Calculated properties

HNMe2 adsorbed on a free monolayer of MoS2, with one top S in 16 missing, coverage 0.72 per nm², intact; ωB97M-V//r2SCAN+rVV10 (remark: not checked against measurements); energy of adsorption, negative when adsorption is favorable: -0.42 eV
COOH_ad → CO2_ad + H_ad on IrSi (011) (Si-terminated, axes b < a < c); harmonic transition-state theory on rev-vdW-DF2 (remark: this method missed its lab check on barriers); log₁₀ of the forward rate constant kf (s⁻¹) at 200 °C: 7.8; log₁₀ of the forward rate constant kf (s⁻¹) at 300 °C: 8.7; log₁₀ of the forward rate constant kf (s⁻¹) at 400 °C: 9.3; log10 of the reverse rate constant in s⁻¹ at 300 °C, per site at unit coverages: 6.2
Sr-Ge co-doped wurtzite GaN with 12.5% Sr and 12.5% Ge on the cation sites, unstressed, disorder represented by a single Ga36Sr6Ge6N48 quasirandom cell; HSE06 (remark: the same calculation in r2SCAN+rVV10 missed its lab check); high-frequency dielectric constant perpendicular to the c axis: 5.35; high-frequency relative permittivity ε∞ along c: 5.41
gaseous Hf(NH2), name: amidohafnium; ωB97X-D3(BJ); zero-point energy EZP: 0.630 eV
AlBrCl2(a) → AlCl2(a) + Br(a) on the Al-terminated (110) face of Al3Ti; RPBE//rev-vdW-DF2; activation energy from the adsorbed reactant: 0.16 eV; transition-state energy referenced to the vapour-phase reactant: -1.08 eV
O-site F dopant in amorphous InGaZnO (In/Ga/Zn = 2/1/2), O site with Ga–O = 1.82 Å and In–O = 2.17, 2.27, 2.31 Å before defect formation, EF = E_CBM, chemical potentials from ½F2 and ½O2; r2SCAN (remark: a learned potential made the glass; not checked against measurements; one site in one model); formation energy in charge state +1: -0.77 eV
adsorbed indium cluster of 6 atoms on graphene, most stable three-dimensional or standing geometry; r2SCAN+rVV10; shortest In-In bond length in the cluster: 2.87 angstrom; d_min to surface C: 3.62 angstrom; sum of the Bader charges of the cluster atoms: 0.10 e; cluster-projected net spin moment, Hirshfeld scheme: 2.0 μB; cluster adhesion energy referenced to the unrelaxed gas-phase cluster in its supported shape (positive means bound): 0.68 eV
hydroxylated α-cristobalite SiO2(101) with 4.9 single silanols per nm², reaction O-SiMe3* + OH → O-SiMe2(OH)* + Me (ligand's substitution by a radical; following O-H* + SiMe3(NMe2) → O-SiMe3* + HNMe2; the grafted Si is bonded to one O of the surface), 1.63 nm² surface cell; r2SCAN+rVV10 (remark: not checked against measurements); E_ads before reaction (negative = bound): -0.29 eV; E_rxn at the most stable site found (separated products vs. separated reactants): -2.17 eV